Calculated properties

At the r²SCAN level, a Sc_Ta center (next to 2 Ag, 7 Al, 3 Cu and 4 Ta) in Al2CuAgTa2 [Pm, monoclinic] (1/12 substitution) shows a D(E) averaged from about 0.4 eV below to about 0.4 eV above EF of 0.640 states/eV per atom.

According to HLE17, a Se_P center (site 1 of 2) in Ir2YLaP2O2 [P4mm, tetragonal] (1/8 substitution) has a D(E) averaged from about 0.4 eV below to about 0.4 eV above EF of 0.384 states/eV per atom.